Computed values

compound & space group & case & functional & remark & result \\
\hline
Nb$_2$GaC & R$\bar{3}$m, #166 & - & HSE06 & - & density of states N(E) averaged over approximately E$_F$ ± 0.2 eV 0.360 states/eV per atom; mean Fermi velocity ⟨v$_F$⟩ 5.858 10⁵ m/s \\
Hf$_2$Nb$_3$TiC$_6$ & C2/m, #12 & (100) surface, 9.5 Å thick & r2SCAN+SOC & doubtful & density of states N(E) averaged over approximately E$_F$ ± 0.2 eV 0.429 states/eV per atom \\
VSnPtSe$_6$ & Cm, #8 & - & r2SCAN+D3(BJ) & - & density of states N(E) averaged over approximately E$_F$ ± 0.2 eV 0.397 states/eV per atom; electron spin polarization in an energy window around E$_F$ 54.44 %; maximum local spin moment 1.590 Bohr magnetons \\
Ta8V & I4/mmm & (100) surface, 9.7 Å film & optB88-vdW & - & density of states N(E) averaged over approximately E$_F$ ± 0.2 eV 0.876 states/eV per atom \\